Computed values

1. CGe10Si (Cm, monoclinic): PET-OMAD-S (machine-learned potential) elastic-constant Debye temperature TD 352.7 K
2. As3GaIn5Sb3 (Cm, monoclinic): MACE-MPA-0 (machine-learned potential) elastic-constant Debye temperature TD 199.4 K
3. AuIn4Ni2 (R-3m, rhombohedral): r2SCAN meta-GGA elastic-constant Debye temperature TD 222.3 K
4. Li2Lu2PbPd2Si (R3m, rhombohedral): GGA-PBEsol elastic-constant Debye temperature TD 274.9 K
5. AuCa2P (R3m, rhombohedral): HSE06 hybrid DFT elastic-constant Debye temperature TD 216.8 K
6. Co2GaGe (Fm-3m, cubic), same cell size and shape as Co2AlGe: BEEF-vdW elastic-constant Debye temperature TD 374.6 K
7. LaNiTi (Pnma, orthorhombic): r2SCAN meta-GGA elastic-constant Debye temperature TD 205.1 K
8. Au2HgSiS3Se (Cm), on the lattice of Ag2HgSiS3Se: GGA-PBEsol elastic-constant Debye temperature TD 136.7 K